Task: estimate the r2SCAN+rVV10 result for Na2TlLaI6 (R3).
Answer: electrons per atom (filled shells, Tl 6s) 2.0, band centre from the valence band top (filled shells, Tl 6s) -3.77 eV, electrons per atom (filled shells, Tl 6p) 0.9, electrons per atom (filled shells, La 5d) 1.7, electrons per atom (filled shells, La 4f) 0.2 and band centre from the valence band top (filled shells, La 4f) -0.99 eV

Task: estimate the r2SCAN result for TiPtSi (Pnma, orthorhombic).
Answer: shear modulus 105 GPa, Young's modulus 268 GPa, Poisson ratio 0.28, density 10.2 g/cm³, hydrostatic bulk modulus 203 GPa and universal anisotropy index 0.12

Task: estimate the r2SCAN result for Y3Sc2Ge3 (P63/mcm).
Answer: resistivity times mean free path along worst axis 48.1 ×10⁻¹⁶ Ω m² and spin polarisation of current 60 %

Q: What does r2SCAN give for Sr₃PdIn₃Sn₂ (P6̄2m, hexagonal)?
A: The absorption of a small sphere in water (400 to 700 nm) is 17 μm²/μm³ and the absorption of a small sphere in water (700 to 1350 nm) is 4.7 μm²/μm³.

Q: What does r2SCAN give for BiMgF₅ (Immm, orthorhombic)?
A: The quadrupole coupling size (Mg) is 5.43 MHz and the highest NQR line (Mg) is 1.44 MHz.

Q: What does r2SCAN+rVV10 give for C₆H₁₆I₄N₂Pb (P2₁/c, monoclinic)?
A: The electron mass within layers is 0.31 m_e, the electron density of states mass is 2.1 m_e, the effective density of conduction states at 300 K is 7.6e+19 per cm³, the distance to the next conduction band is 0.00 eV, the hole mass is 0.68 m_e and the hole mass within layers is 0.46 m_e.

Q: What does HSE06 give for Rb₂PbZnO₄ (I4̄, tetragonal)?
A: The theoretical least direct gap is 2.27 eV, the theoretical band gap with spin-orbit coupling is 2.29 eV and the theoretical least direct gap with spin-orbit coupling is 2.29 eV.

Q: What does r2SCAN shifted to the HSE06 gap give for LuAgS₂ (I4₁/amd, tetragonal)?
A: The refractive index at long wavelengths is 2.59, the electronic permittivity is 6.71, the refractive index at 589 nm is 2.76, the birefringence at long wavelengths is 0.144, the birefringence at 589 nm is 0.184 and the onset of direct absorption at 1 per μm is 3.52 eV.

Q: What does r2SCAN give for La₂NiRu (Amm2, orthorhombic)?
A: The interband ε2 (3 eV) is 18 and the interband ε2 (5 eV) is 6.7.

Q: What does r2SCAN+rVV10 give for C₂₈H₂₄CoN₁₈ (P1̄, triclinic)?
A: The net magnetic moment is 0.04 μB per atom.

Q: What does r2SCAN give for Sc₅FeCu₄ (P4/mmm, tetragonal)?
A: The wavelength (dip in reflectance) is 460 nm and the reflectance (dip in reflectance) is 33 %.

Q: What does r2SCAN+U give for MgNiNpO₆ (C2/c, monoclinic)?
A: The theoretical band gap is 0.98 eV.

Q: What does r2SCAN+rVV10 give for CuGe₂Se₄ (P4̄2m, tetragonal)?
A: The permittivity at 633 nm (ε1) is 6.2 and the permittivity at 633 nm (ε2) is 5.3.

Task: estimate the r2SCAN result for Pd₄CuSb (Cmmm, orthorhombic).
Answer: shear modulus 29.8 GPa, Young's modulus 84.2 GPa, Poisson ratio 0.41, density 11 g/cm³, hydrostatic bulk modulus 159 GPa and universal anisotropy index 19

Q: What does r2SCAN+rVV10 give for In2Se2S (C2/m)?
A: The hole density of states mass is 3.4 m_e, the effective density of valence states at 300 K is 1.6e+20 per cm³ and the distance to the next valence band is 0.09 eV.

Q: What does r2SCAN give for Ti2Ni2Rh2GaAl (P-4m2)?
A: The formation energy is -0.76 eV per atom.

Task: estimate the r2SCAN+rVV10 result for USe₂Cl₂ (C2/m, monoclinic).
Answer: electrons per atom (filled shells, U 6d) 2.2, electrons per atom (filled shells, U 5f) 2.9, band centre from the valence band top (filled shells, U 5f) -0.50 eV, electrons per atom (filled shells, Se 4p) 4.1, band centre from the valence band top (filled shells, Se 4p) -2.51 eV and electrons per atom (filled shells, Cl 3p) 5.3

Task: estimate the r2SCAN result for NbAu₈ (I4/mmm, tetragonal).
Answer: mean Bader charge (Nb) 1.59 e and mean Bader charge (Au) -0.20 e

Task: estimate the r2SCAN+rVV10 result for CaRhBi₃ (Amm2, orthorhombic).
Answer: states at Fermi level with spin-orbit coupling 0.50 per eV per atom

Task: estimate the r2SCAN result for Ba₃Au₂ (P3̄m1, trigonal).
Answer: permittivity at 633 nm (ε1) -5.9 and permittivity at 633 nm (ε2) 6.7

Task: estimate the r2SCAN result for CaAgAl (Imma, orthorhombic).
Answer: shear modulus 38.6 GPa, Young's modulus 96.2 GPa, Poisson ratio 0.25, density 4.58 g/cm³, hydrostatic bulk modulus 63.5 GPa and universal anisotropy index 0.16

Task: estimate the r2SCAN result for TlSc(SO₄)₂ (P3̄m1, trigonal).
Answer: density 3.84 g/cm³

Q: What does r2SCAN give for Y₃Pd₂Ag (P4/mmm, tetragonal)?
A: The width of hyperbolic range is 0.00 eV and the mean interband ε2 from 800 to 2500 nm is 16.

Task: estimate the r2SCAN+U result for Ra₂MnZrO₆ (Fm3̄m, cubic).
Answer: mean electron effective mass 1.70 electron masses

Q: What does r2SCAN give for La₂IrGa₁₂ (P4/nbm, tetragonal)?
A: The volume is 19.6 Å³ per atom.

Task: estimate the r2SCAN result for the 99Ru Mössbauer spectrum of CaNiRuGa2 (I-4m2).
Answer: isomer shift against Ru metal (Ru) -0.37 mm/s, quadrupole coupling (Ru) 0.39 mm/s, field gradient Vzz (Ru) 5.05 ×10²¹ V/m² and field gradient's asymmetry (Ru) 0.00

Task: estimate the r2SCAN result for BaCaPdAu (R3m, rhombohedral).
Answer: volume 29.0 Å³ per atom

Q: What does r2SCAN give for Ca₂NiIr₂ (Immm, orthorhombic)?
A: The permittivity at 633 nm (ε1) is -1.6 and the permittivity at 633 nm (ε2) is 12.

Q: What does r2SCAN give for CaPdZnGa₂ (I4̄m2, tetragonal)?
A: The electrons per atom (filled shells, Pd 4d) is 9.4, the band centre from the Fermi level (filled shells, Pd 4d) is -3.29 eV, the electrons per atom (filled shells, Zn 3d) is 9.9, the band centre from the Fermi level (filled shells, Zn 3d) is -7.52 eV, the electrons per atom (filled shells, Ga 4s) is 1.4 and the band centre from the Fermi level (filled shells, Ga 4s) is -6.62 eV.

Q: What does r2SCAN give for HfRh₂Pt₈ (C2/m, monoclinic)?
A: The mean Bader charge (Hf) is 2.00 e, the mean Bader charge (Rh) is 0.22 e and the mean Bader charge (Pt) is -0.30 e.

Task: estimate the r2SCAN+U result for Fe2Ti3Nb(PO4)6 (P1).
Answer: mean Bader charge (Fe) 1.51 e, mean Bader charge (Ti) 2.28 e, mean Bader charge (Nb) 2.69 e, mean Bader charge (P) 3.90 e and mean Bader charge (O) -1.50 e

Task: estimate the HSE06 result for CdSbAt (P2₁/m, monoclinic).
Answer: theoretical least direct gap 0.73 eV, theoretical band gap with spin-orbit coupling 0.47 eV and theoretical least direct gap with spin-orbit coupling 0.47 eV